First-principles data

| formula | system | functional | remark | tilt of the tails from the surface normal [degrees] |
|---|---|---|---|---|
| bare Co(0001) surface | ordered monolayer of the phosphonic acid C12H24F3O3P (R-PO(OH)2 → RPO3H* + ½ H2, R = 12,12,12-trifluorododecyl), areal density 3.17 nm⁻², 1-molecule supercell | rev-vdW-DF2 | this kind of calculation missed its lab check; such tilts were far too large | 58 |
| ZrO2(-111) (monoclinic), hydroxylated, 4.5 bridging OH·nm⁻² | ordered monolayer of the aminosilane C22H49NSi (O-H* + R-SiMe2(NMe2) → O-SiMe2R* + HNMe2, R = octadecyl), areal density 2.25 nm⁻², 1-molecule supercell | rev-vdW-DF2 | this kind of calculation missed its lab check; such tilts were far too large; includes a rearrangement of the surface | 67 |